compound & symmetry & system & method & remark & result \\
\hline
AlPS4 & I-4, #82 & - & r²SCAN & doubtful & hole mass (harmonic mean over directions) 1.039 m_e \\
In2GeF4 & I4/mmm & - & HSEsol+SOC & - & calculated smallest direct gap 2.556 eV \\
YPdAs & P-6m2, #187 & - & PET-OMat-S (machine-learned potential) & - & elastic constant C44 37.76 GPa; Poisson's ratio (Hill average) 0.319; longitudinal speed of sound in a polycrystal 4.483 km/s; transverse speed of sound in a polycrystal 2.310 km/s; elastic Debye temperature 281.7 K \\
TaAu5 & C2/m, #12 & under 6 GPa pressure & r²SCAN & - & lowest optical phonon at the zone centre (negative if imaginary) 42.44 cm⁻¹ \\
YPd2Al3 & P6/mmm, #191 & +3% biaxial (10-10) strain at constant perpendicular cell length & PET-OMat-S (machine-learned potential) & - & energy relative to the unstrained cell 24.94 meV/atom; mean in-plane stress, positive in tension 6.990 GPa \\
ZrAuAl & F-43m, #216 & biaxially strained by +1% in the (001) plane & WC & - & energy relative to the unstrained cell 2.236 meV/atom; mean in-plane stress, positive in tension 1.863 GPa \\
Ga4NP2Sb & P-4m2, #115 & - & SevenNet-l3i5 (machine-learned potential) & - & elastic constant C44 33.57 GPa; Poisson's ratio (Hill average) 0.336; Vickers hardness (empirical estimate) 4.129 GPa; longitudinal speed of sound in a polycrystal 4.741 km/s; transverse speed of sound in a polycrystal 2.355 km/s; elastic Debye temperature 289.6 K \\
Y3AgZn3Si2 & P-62m, #189 & - & PET-OMat-S (machine-learned potential) & without LO-TO splitting & top optical phonon 285 cm⁻¹ \\